Q: What does TASK give for an O vacancy near the interface of amorphous La2O3 on amorphous HfO2 (5.4 Å into the amorphous HfO2 from interface 1, at a site bonded to 3 Hf) (remark: one site in one model; the carrier is trapped on other atoms nearby; the same calculation in HSE06 missed its lab check)?
A: The effective correlation energy U (negative for negative-U behavior), charge state -1 is -0.29 eV.

Task: estimate the r2SCAN+rVV10 result for the band of the rock of CH3 bonded to Si (mixed with the antisymmetric Si-C stretch of CH3 bonded to Si; the 2nd highest in wavenumber of 3 such; 2 modes per cell) at the reacting site after the step SiMe3(NMe2) → SiMe3* + NMe2* on W(110)-(2×1)-O with O in threefold hollows at half-monolayer coverage (simulation cell of 1.1 nm²) (remark: the product may have lower forms).
Answer: weight of the assigned motion in the band 51 %

Q: What does r2SCAN give for a La–La defect pair (La_Al–La_Al) in corundum (alumina) (net charge 0 e)?
A: The atoms-in-molecules (AIM) charge of one oxygen atom 3.0 Å from the defect's center is -1.62 e, the atoms-in-molecules (AIM) charge of one oxygen atom 3.1 Å from the defect's center is -1.62 e, the q_Bader(O) for one atom 3.5 Å from the defect center (lower of 2 distinct values at this distance) is -1.67 e, the net Bader charge of one oxygen atom located 3.5 Å from the center of the defect, for the higher-valued of 2 kinds of site there is -1.58 e, the mean Bader charge on 2 O atoms at 3.7 Å from the defect centre is -1.60 e and the atoms-in-molecules (AIM) charge of one oxygen atom 4.0 Å from the defect's center is -1.66 e.

Q: What does transition-state theory on r2SCAN+rVV10 give for a lone Pt adatom on 3% biaxially compressed Cu(110) (remark: not checked against measurements; the adatom is metastable, as it's lower once it enters or rearranges the surface)?
A: The site-to-site jump frequency per path along the second-easiest direction at 25 °C is 6.1e-23 s⁻¹, the site-to-site jump frequency per path along the second-easiest direction at 100 °C is 5.5e-16 s⁻¹, the site-to-site jump frequency per path along the second-easiest direction at 250 °C is 4.7e-08 s⁻¹ and the site-to-site jump frequency per path along the second-easiest direction at 400 °C is 0.0012 s⁻¹.